DFT results

According to r²SCAN+rVV10, Fr2NaAcI6 [Fm-3m] has a volume of 49.3 Å³/atom.

At the r2SCAN meta-GGA level, V2Ni2Rh [C2/m] shows a field gradient Vzz (V) of -0.69 ×10²¹ V/m², a field gradient's asymmetry (V) of 0.36, a quadrupole coupling size (V) of 0.865 MHz, a highest NQR line (V) of 0.183 MHz, a field gradient Vzz (Ni) of -1.52 ×10²¹ V/m² and a field gradient's asymmetry (Ni) of 0.11.

According to r²SCAN+rVV10, Ba2Sr2Sb3 [C2/m] has an electron density of states mass of 0.88 m_e, an effective density of conduction states at 300 K of 2.1e+19 per cm³, a distance to the next conduction band of 0.34 eV, a hole mass of 1.8 m_e, a hole density of states mass of 4.1 m_e and an effective density of valence states at 300 K of 2.1e+20 per cm³.

According to r2SCAN meta-GGA, HfMo2Mn9 [Cm] has a bulk modulus of 90 GPa.

According to r²SCAN+U+rVV10, Rb2LiMnBr6 [P-3m1] has a calculated band gap of 0.00 eV.

At the r²SCAN+rVV10 level, WMoS4 [P-3m1] shows a field gradient Vzz (W) of -17.7 ×10²¹ V/m², a field gradient's asymmetry (W) of 0.00, a field gradient Vzz (Mo) of -7.80 ×10²¹ V/m², a field gradient's asymmetry (Mo) of 0.00, a quadrupole coupling size (Mo) of 4.15 MHz and a highest NQR line (Mo) of 1.25 MHz.

At the r2SCAN meta-GGA level, Ca2CoPdN [P4/mmm] shows an interband ε2 (0.5 eV) of 34, an interband ε2 (0.75 eV) of 54, an interband ε2 (1 eV) of 26, an interband ε2 (1.25 eV) of 16, an interband ε2 (1.5 eV) of 14 and an interband ε2 (2 eV) of 14.

At the r²SCAN+rVV10 level, LiCuI2 [I-42d] shows a hole mass (in the ab plane) of 1.7 m_e and a hole mass (along c) of 1.4 m_e.

According to r2SCAN meta-GGA, Hf2NbRh [P4/mmm] has a net magnetic moment of 0.00 μB/atom.

According to r2SCAN meta-GGA, Rb2Ga2O(BO3)2 [P21/c] has an electrons per atom (filled shells, B 2p) of 1.1, a band centre from the valence band top (filled shells, B 2p) of -4.00 eV, an electrons per atom (filled shells, O 2p) of 5.0 and a band centre from the valence band top (filled shells, O 2p) of -2.25 eV.

At the r2SCAN meta-GGA level, Mg2Pd5GaSi2 [P4/mbm] shows a mean Bader basin volume (Mg) of 6.1 Å³, a mean Bader basin volume (Pd) of 20.8 Å³, a mean Bader basin volume (Ga) of 13.9 Å³ and a mean Bader basin volume (Si) of 12.8 Å³.

At the r2SCAN meta-GGA level, Ti2Co2RhIrAl2 [P-4m2] (remark: metallic, and in good metals electrons carry most of the heat) shows a bulk over shear modulus of 1.91, a longitudinal sound speed of 6.22 km/s, a transverse sound speed of 3.46 km/s, a mean sound speed of 3.85 km/s, a Debye temperature of 483 K and a minimum lattice thermal conductivity of 1.3 W/(m K).

At the r²SCAN+U+rVV10 level, CsRbFeCl4 [P-1] shows an electron density of states mass of 24 m_e, an effective density of conduction states at 300 K of 3e+21 per cm³, a distance to the next conduction band of its spin of 0.00 eV, a hole mass of 28 m_e, a hole density of states mass of 11 m_e and an effective density of valence states at 300 K of 8.9e+20 per cm³.

According to r2SCAN meta-GGA, Zr6Zn23Si [Fm-3m] has a formation energy of -0.34 eV/atom.

According to r2SCAN meta-GGA, LaCrGe3 [P63/mmc] has a unscreened plasma energy of free electrons of 2.14 eV, a least unscreened plasma energy over polarisations of 1.40 eV, a lowest plasmon of 15.39 eV, a sunlight absorbed by an opaque piece of 46 %, a daylight through a 10 nm film of 16 % and a width of hyperbolic range of 0.00 eV.

At the r²SCAN+rVV10 level, SrBiCuSe3 [P21/m] shows a distance to the next valence band of 0.25 eV.

At the r2SCAN meta-GGA level, Cu2TiSb [P4/mmm] shows a quadrupole coupling size (Ti) of 18.7 MHz, a highest NQR line (Ti) of 4.00 MHz, a field gradient Vzz (Sb) of 22.2 ×10²¹ V/m², a field gradient's asymmetry (Sb) of 0.00, a quadrupole coupling size (Sb) of 292 MHz and a highest NQR line (Sb) of 87.6 MHz.

At the r2SCAN meta-GGA level, Mg4TiN4 [P-1] shows a mean electron effective mass of 0.49 m_e.

At the r²SCAN+rVV10 level, K3USb2Se6 [C2/m] shows an electron density of states mass of 1.2 m_e, an effective density of conduction states at 300 K of 3.5e+19 per cm³, a distance to the next conduction band of its spin of 0.33 eV, a hole mass of 48 m_e, a hole density of states mass of 14 m_e and an effective density of valence states at 300 K of 1.3e+21 per cm³.

According to r2SCAN meta-GGA, TaNb2 [I4/mmm] has a plasma frequency of 8.09 eV, a rms Fermi velocity of 5.91 ×10⁵ m/s, a resistivity times mean free path of 4.70 ×10⁻¹⁶ Ω m², a lowest plasma frequency of 7.45 eV, a highest plasma frequency of 8.39 eV and a resistivity times mean free path along best axis of 4.34 ×10⁻¹⁶ Ω m².

According to r²SCAN+rVV10, BiMgInCl6 [P-31c] has a bulk over shear modulus of 3.37, a longitudinal sound speed of 2.84 km/s, a transverse sound speed of 1.31 km/s, a mean sound speed of 1.47 km/s, a Debye temperature of 142 K and a minimum lattice thermal conductivity of 0.32 W/(m K).

According to r²SCAN+rVV10, Cs3Pb2CdCl9 [P-3m1] has an electron density of states mass of 0.40 m_e, an effective density of conduction states at 300 K of 6.4e+18 per cm³, a distance to the next conduction band of 0.95 eV, a hole mass of 0.72 m_e, a hole density of states mass of 2.8 m_e and an effective density of valence states at 300 K of 1.2e+20 per cm³.

In experiments on Nb3Au (phase not stated), the band gap is 0 eV (a metal, no gap). According to r2SCAN meta-GGA, Nb3Au [P4/mmm] has a calculated band gap of 0.00 eV.

At the r2SCAN meta-GGA level, SrPd2InGe [P4/nmm] shows a field gradient Vzz (Sr) of 1.95 ×10²¹ V/m², a field gradient's asymmetry (Sr) of 0.00, a quadrupole coupling size (Sr) of 14.4 MHz, a highest NQR line (Sr) of 2.40 MHz, a field gradient Vzz (In) of -5.82 ×10²¹ V/m² and a field gradient's asymmetry (In) of 0.00.

At the r2SCAN meta-GGA level, ThIr3B2 [P6/mmm] shows a permittivity at 633 nm (ε1) of 5.9 and a permittivity at 633 nm (ε2) of 16.

At the HSE06 hybrid DFT level, CoCr3(PO4)4 [Pm] shows a sizes of the largest moments within atomic spheres (Co) of 3.06 μB, a sizes of the largest moments within atomic spheres (Cr) of 2.42 μB and a sizes of the largest moments within atomic spheres (O) of 0.15 μB.

According to r²SCAN+rVV10, KHg(CN)2I [Cmcm] has a quadrupole coupling size (I) of 182 MHz and a highest NQR line (I) of 52.1 MHz.

At the r2SCAN meta-GGA level, Sr11In3Ga4 [Fm-3m] shows a density of 4.03 g/cm³.

At the r²SCAN shifted to the HSE06 gap level, BaSr2WO6 [P21/c] shows an onset of direct absorption at 1 per μm of 4.79 eV, a calculated onset above band gap of 0.43 eV, an onset of direct absorption at 10 per μm of 5.11 eV, a direct absorption at 589 nm of 0.00 per μm and an efficiency of an ideal solar cell 0.5 μm thick by direct absorption of 0.0 %.

At the r²SCAN+U level, NiInGaO4 [Imma] shows a bulk modulus of 189 GPa.

According to HSE06 hybrid DFT, KLi3Pa2Se6 [C2/m] has a calculated band gap of 2.06 eV.

According to r2SCAN meta-GGA, La2InSn5 [Pbam] has a colour CIELAB (L*) of 87, a colour CIELAB (a*) of 0.00, a colour CIELAB (b*) of 4 and a colour CIELAB (C*) of 4.